First-principles data

Q: What does PBEsol on HSE06 geometries give for a nearest-neighbor B(Si)–S(Si) pair in Si (charge 0, spin 1/2, about C3v symmetry, nucleus: Si with 4 Si at 2.35 to 2.38 Å, 3.79 Å from the atom with the most spin, mean of 6 alike) (remark: probably depends on the cell's size)?
A: The integrated spin magnetization in the atom's Voronoi volume is 0.011 electrons.

Task: estimate the DD-PBE0 on HSE06 geometries result for a Ni(Si) center in 4H-SiC in No. 186 (4H polytype, charge -2, spin 1, on the hexagonal site of Si, about C3v symmetry, nucleus: Si with 4 C at 1.82 to 1.91 Å, 3.1 Å from the atom with the most spin, mean of 3 alike).
Answer: integrated spin magnetization in the atom's Voronoi volume 0.002 electrons